At the DFT (r2SCAN) level, V3PtN in Pmmm shows a magnitude of the spin contribution to the vanadium magnetic moment in the presence of SOC of 0.86 μB.